{"compound": "interstitial Sb in amorphous Ni60Nb40", "system": "relaxed from the largest voids, site-averaged", "method": "r²SCAN", "remark": "a learned potential made the glass", "QTAIM charge of Sb at the saddle point of the hop with the smallest migration barrier [e]": -0.26, "Bader volume of Sb at the transition state of the easiest hop [Å^3]": 19.6, "atomic magnetic moment of Sb at the saddle of the minimum-barrier hop [μB]": 0, "NN distance of Sb (saddle point, lowest-barrier hop) [angstrom]": 2.42}
{"compound": "interstitial Sb in amorphous Ru50Ti50", "system": "relaxed from the largest voids, site-averaged", "method": "r²SCAN", "remark": "a learned potential made the glass", "Bader effective charge of Sb at its stable site, positive for electron loss [e]": -0.55, "QTAIM atomic volume of Sb at the equilibrium position [Å^3]": 20.9, "magnetic moment of Sb at rest [μB]": 0, "nearest-neighbour distance from Sb at its equilibrium position [angstrom]": 2.61}